1. AlGaSnBi2 in P4/nmm, (1,1) superlattice: PBEsol+D3 formation energy 0.12 eV per atom
2. MnCoRu4Sb2 in P4/mmm, (1,1) superlattice: PET-OMat-S (machine-learned potential) formation energy 0.10 eV per atom